Task: estimate the DFT (LDA) result for Cd2Zn8Se7STe2 (space group C2).
Answer: hole effective mass (harmonic mean over directions) 0.539 m_0

Task: estimate the DFT-PBEsol result for a gold substitutional on copper (site 3 of 3) in Ca2Cu4AlGe3 (space group C222, orthorhombic) (1 in every 12 substituted).
Answer: substitution energy E_sub -0.52 eV

Task: estimate the DFT-HSE06 result for the (111) facet of iron (Fe) (space group Fm-3m, cubic) (film thickness 5.9 Å) (remark: doubtful: the run may have ended in a false, metastable or unconverged electronic or spin state).
Answer: work function Φ 5.02 eV
Experiment gives Fe (bcc, Im-3m) a work function of 4.81 eV (single crystal, (111) face, photoemission).

Q: What does DFT-HSE06 give for the (010) facet of calcium thiosilicate (Ca2SiS4) (space group Fddd, orthorhombic) (film thickness 11.9 Å)?
A: The surface energy σ is 0.63 J/m2.

Q: What does DFT-HSE06 give for V3Mo2Cr4(10-10) (space group P-3m1, trigonal) (film thickness 10.8 Å)?
A: The density of states N(E) averaged over approximately EF ± 0.2 eV is 0.509 states/eV per atom.

Task: estimate the HSE12s result for a slab model of the (110) surface of NiFe (around 10 Å thick, {110} surface in the parent cubic setting, substitutional Mn on the outermost Fe sites).
Answer: magnetic moment per atom 2.20 μ_B/atom

Task: estimate the DFT-HSE06 result for ZnN6 (space group P1, triclinic).
Answer: calculated largest eigenvalue gap in the neighborhood of the Fermi level 5.260 eV and calculated E_LUMO − E_HOMO 5.260 eV

Q: What does DFT-PBEsol give for a neutral Si vacancy (site 3 of 9) in Si (space group P21/m) (36-atom cell, from the pure elements) (remark: doubtful: the cell, or its vacuum, may be too small for this result)?
A: The energy of formation is 2.78 eV.

Q: What does HISS give for the (001) surface of LiGaSi2O6 (space group C2/c) (5.0 Å film)?
A: The calculated Eg is 4.60 eV.

Task: estimate the MGGAC result for ordered Zr0.5Ti1.5CS (space group P3m1, trigonal).
Answer: density of states N(E) averaged over approximately EF ± 0.4 eV 0.295 states/eV per atom

Q: What does r2SCAN+SOC give for a neutral missing antimony atom (site 1 of 2) in La5YSb6 (space group C2/m, monoclinic) (36-atom supercell)?
A: The density of states N(E) averaged over approximately EF ± 0.4 eV is 0.271 states/eV per atom.

Q: What does DFT-r2SCAN give for a neutral nickel-on-arsenic antisite in NiZnAs (space group F-43m, cubic) (24-atom supercell, referenced to the pure elements)?
A: The energy of formation is 1.70 eV.

Task: estimate the r2SCAN-L result for a neutral Se vacancy (site 1 of 2) in Mo2S3Se (space group R3m) (36-atom cell, from the pure elements) (remark: doubtful: it includes the strain energy of another functional's geometry).
Answer: energy of formation 2.34 eV

Task: estimate the DFT-PBEsol result for Ba2Ag3GaSn4 (space group P-4m2, tetragonal).
Answer: density of states N(E) averaged over approximately EF ± 0.4 eV 0.400 states/eV per atom

Task: estimate the PET-OMAD-S (machine-learned potential) result for Sc2Au3Ag (space group P4mm, tetragonal).
Answer: formation energy per atom -0.74 eV atom⁻¹

Task: estimate the DFT-r2SCAN result for V4SbSe8 (space group F-43m, cubic).
Answer: calculated Eg 0.00 eV